Computed values

Within DFT (PBEsol), orthorhombic InNi2Sb in No. 31 is found to have an a of 3.843 Å, a lattice parameter b of 6.098 Å, a cell length c of 5.478 Å, a calculated density of 9.159 g/cm^3, a nearest-neighbor distance averaged over all atoms of 2.560 Å and a smallest interatomic separation of 2.511 Å.
In_Si (site 1 of 2) in monoclinic SnSi3O8 in No. 5 (substituted fraction x = 1/6) was studied in DFT (PBEsol), where its a equals 7.433 Å, its lattice parameter b equals 7.384 Å, its cell length c equals 7.330 Å, its average distance from the impurity site to the 4 nearest atoms equals 2.013 Å and its volumetric strain based on volume per atom equals 7.304 %.
Within DFT (r2SCAN), N_C in a sheet of carbon (substituted fraction x = 1/32) is found to have an a of 2.453 Å, a thickness t measured between outermost atomic centres of 0.000 Å, an average distance from the impurity site to the 3 nearest atoms of 1.409 Å and a ΔA_atom/A_atom of -0.392 %.
Within DFT (PBEsol), Pb_Tl in ZrAl3-type TlPd3 in No. 139 (12.5% Pb substitution) is found to have an a of 4.103 Å, a cell length c of 15.35 Å, an average distance from the impurity site to the 12 nearest atoms of 2.843 Å and a volumetric strain based on volume per atom of 0.215 %.
P_Se (site 4 of 4) in trigonal TaSSe in No. 156 (substituted fraction x = 1/12) was studied in PBE+D3(BJ), where its a equals 3.362 Å, its cell length c equals 23.88 Å, its average distance from the impurity site to the 3 nearest atoms equals 2.468 Å and its volumetric strain based on volume per atom equals -1.749 %.
Within DFT (PBE), Ag_Mg (site 2 of 2) in trigonal Mg4GeSnO8 in No. 156 (substituted fraction x = 1/8) is found to have an a of 6.208 Å, a cell length c of 5.165 Å, an average distance from the impurity site to the 6 nearest atoms of 2.350 Å and a volumetric strain based on volume per atom of 3.270 %.
trigonal Mo4S3Se5 in No. 156 was studied in PBE+D3(BJ), where its a equals 3.226 Å and its cell length c equals 24.97 Å.
Within DFT (PBEsol), Ag_Fe in tetragonal iron aluminate in No. 141 (substituted fraction x = 1/4) is found to have an a of 5.780 Å, a cell length c of 8.223 Å, an average distance from the impurity site to the 4 nearest atoms of 2.124 Å and a volumetric strain based on volume per atom of 2.317 %.
monoclinic Zr2O2STe in No. 4 was studied in DFT-LDA, where its a equals 5.810 Å, its lattice parameter b equals 5.791 Å, its cell length c equals 5.845 Å, its calculated density equals 6.322 g/cm^3, its nearest-neighbor distance averaged over all atoms equals 2.283 Å and its lattice angle β of the conventional cell equals 91.95 degrees.
tetragonal GaInHgTe4 in No. 82 was studied in DFT (r2SCAN), where its a equals 6.356 Å and its cell length c equals 12.08 Å.
orthorhombic Ti2AlKO6 in No. 38 was studied in DFT (PBEsol), where its a equals 6.858 Å, its lattice parameter b equals 5.478 Å, its cell length c equals 8.509 Å, its calculated density equals 2.679 g/cm^3, its nearest-neighbor distance averaged over all atoms equals 1.861 Å and its smallest interatomic separation equals 1.759 Å.
scheelite lanthanum niobate was studied in DFT (PBE), where its a equals 5.432 Å and its cell length c equals 11.74 Å.
Experimentally, GeS (amorphous) has a density of 3.31 g/cm³. Within DFT (PBE), rhombohedral germanium monosulfide in No. 160 is found to have an a of 3.813 Å, a calculated density of 4.187 g/cm^3, a nearest-neighbor distance averaged over all atoms of 2.559 Å and a mean interatomic distance between sulfur and its 3 nearest neighbouring atoms of 2.559 Å.
trigonal Al2PAs in No. 156 was studied in DFT (PBEsol), where its a equals 3.939 Å and its cell length c equals 6.463 Å.
Within DFT (PBEsol), rhombohedral scandium aluminate in No. 160 is found to have an a of 3.209 Å and a cell length c of 17.47 Å.
Within DFT (PBE), Ga3PAsSb in P3m1 is found to have an a of 4.123 Å and a cell length c of 10.11 Å.
VMo3 in Cmmm was studied in DFT (PBEsol), where its a equals 3.095 Å, its lattice parameter b equals 4.415 Å, its cell length c equals 8.637 Å, its calculated density equals 9.531 g/cm^3, its nearest-neighbor distance averaged over all atoms equals 2.629 Å and its smallest interatomic separation equals 2.607 Å.
Bi substituting for Te in Sb2Se2Te in R3m (1 in 7) was studied in r2SCAN+D3(BJ), where its a equals 4.105 Å, its cell length c equals 29.50 Å, its average distance from the impurity site to the 3 nearest atoms equals 2.989 Å and its volumetric strain based on volume per atom equals -0.352 %.
Al substituting for Si (site 1 of 2) in HfZrSi2O8 in I-4m2 (1 in 6) was studied in DFT (PBE), where its a equals 6.669 Å, its cell length c equals 6.076 Å, its average distance from the impurity site to the 4 nearest atoms equals 1.745 Å and its volumetric strain based on volume per atom equals 1.210 %.
rhombohedral Sn3CuAu2 in No. 167 was studied in DFT (PBEsol), where its a equals 7.432 Å, its cell length c equals 15.98 Å, its calculated density equals 10.60 g/cm^3, its nearest-neighbor distance averaged over all atoms equals 2.685 Å and its smallest interatomic separation equals 2.600 Å.
When AlIr (Pm-3m) is measured, a = 2.985 Å (B2). Within DFT (PBEsol), CsCl-type AlIr is found to have an a of 2.990 Å.
hexagonal Ir3LaGe2 in No. 191 was studied in DFT (r2SCAN), where its a equals 5.687 Å and its cell length c equals 3.792 Å.
Within DFT (PBEsol), orthorhombic NiFe3P2 in No. 31 is found to have an a of 3.504 Å, a lattice parameter b of 5.558 Å, a cell length c of 6.516 Å, a calculated density of 7.541 g/cm^3, a nearest-neighbor distance averaged over all atoms of 2.171 Å and a mean interatomic distance between phosphorus and its 9 nearest neighbouring atoms of 2.314 Å.
tetragonal MoWN2 in No. 107 was studied in DFT (PBE), where its a equals 2.835 Å, its cell length c equals 12.02 Å, its calculated density equals 10.58 g/cm^3, its nearest-neighbor distance averaged over all atoms equals 2.083 Å and its smallest interatomic separation equals 2.078 Å.
Within rev-vdW-DF2, trigonal Sc2GeSb2Se7 in No. 164 is found to have an a of 3.955 Å and a cell length c of 22.42 Å.
Zr2Sn2S7Se in P3m1 was studied in PBE+D3(BJ), where its a equals 3.660 Å and its cell length c equals 23.34 Å.
In experiments on AlCu (body-centered orthorhombic), the density is 5.13 g/cm³. rhombohedral AlCu in No. 166 was studied in DFT (r2SCAN), where its a equals 2.742 Å, its cell length c equals 12.28 Å, its calculated density equals 5.642 g/cm^3, its nearest-neighbor distance averaged over all atoms equals 2.587 Å and its smallest interatomic separation equals 2.587 Å.
Within DFT (PBEsol), tetragonal SnHfSr2O6 in No. 87 is found to have an a of 5.698 Å and a cell length c of 8.221 Å.
Cd_Al in trigonal Al2Ni in No. 164 (5.56% Cd substitution) was studied in DFT (r2SCAN), where its a equals 2.786 Å, its cell length c equals 6.099 Å, its average distance from the impurity site to the 3 nearest atoms equals 2.621 Å and its volumetric strain based on volume per atom equals 1.924 %.
La substituting for Sc in ScTaO4 in C2/c (1 in 4) was studied in DFT (PBE), where its a equals 6.924 Å, its lattice parameter b equals 10.96 Å, its cell length c equals 5.023 Å, its average distance from the impurity site to the 8 nearest atoms equals 2.445 Å and its volumetric strain based on volume per atom equals 5.934 %.
In experiments on SrO (Fm-3m), a = 5.14 Å. rock-salt SrO in Fm-3m was studied in DFT (PBEsol), where its a equals 5.134 Å.
In the lab, FePt (tetraferroplatinum, tetragonal, P4/mmm) shows a density of 15.16 g/cm³. Within DFT (PBEsol), rhombohedral iron platinum in No. 166 is found to have an a of 2.686 Å, a cell length c of 12.96 Å, a calculated density of 15.44 g/cm^3, a nearest-neighbor distance averaged over all atoms of 2.659 Å and a smallest interatomic separation of 2.659 Å.